Computed values

At the ωB97X-D3(BJ) level, the gas-phase reaction of HfI4 with CH3C(O)OH to form Hf(CH3C(O)O)I3 by proton transfer and HI elimination shows a Hf-I distance (reacting bond in the first reactant) of 2.64 Å, a Hf-I Mayer bond order (reacting bond in the first reactant) of 1.26, a Hirshfeld charge on the Hf in the first reactant of 0.39 e, a H-O distance (reacting bond in the second reactant) of 0.97 Å and a H-O Mayer bond order (reacting bond in the second reactant) of 0.95. At the ωB97X-D3(BJ) level, the post-reaction complex of the silylation HfI4 + SiHCl3 → Hf(SiCl3)I3 + HI in the gas phase (S = 0) shows a Hf-I distance (bond that the reaction breaks) of 3.04 Å, a Hf-I Mayer bond order (bond that the reaction breaks) of 0.42, a H-Si distance (bond that the reaction breaks) of 4.83 Å, a H-Si Mayer bond order (bond that the reaction breaks) of 0.00, a Hf-Si distance (bond that the reaction forms) of 2.66 Å and a Hf-Si Mayer bond order (bond that the reaction forms) of 0.76. According to ωB97X-D3(BJ), the Hf(C2H5)I3···Al(C2H5)2I product complex formed by gas-phase ligand exchange between HfI4 and Al(C2H5)3 (S = 0) has a Hf-I distance (bond that the reaction breaks) of 2.89 Å, a Hf-I Mayer bond order (bond that the reaction breaks) of 0.69, a Al-C distance (bond that the reaction breaks) of 5.25 Å, a Al-C Mayer bond order (bond that the reaction breaks) of 0.00, a Hf-C distance (bond that the reaction forms) of 2.17 Å and a Hf-C Mayer bond order (bond that the reaction forms) of 1.04.